Calculated properties

formula; symmetry; system; method; remark; ¹⁷O HFC principal value Aii (lowest in magnitude) [MHz]; intermediate-magnitude principal value of the ¹⁷O hyperfine tensor [MHz]; ¹⁷O A-tensor eigenvalue of largest magnitude [MHz]; core contribution to the ¹⁷O Fermi contact term [MHz]
alpha-quartz silicon(IV) oxide; P3₂21; O vacancy next to Hf at the Si position (VO–HfSi), charge +1, spin 1/2, about C1 symmetry, nucleus: O with 2 Si at 1.60 to 1.62 Å, 3.84 Å from the atom with the most spin; HSE; this charge is never the stable one; -2.18; -2.23; -4.33; 0.46